bare copper(111), reaction EtI → C2H4I* + H* (by C-H scission; EtI = iodoethane), in-plane cell area 0.88 nm²; r²SCAN+rVV10; Bader charge of the reacting Cu atom at the transition state 0.17 e; Bader charge of the reacting C atom at the transition state -0.32 e; Bader charge of the reacting H atom at the transition state -0.09 e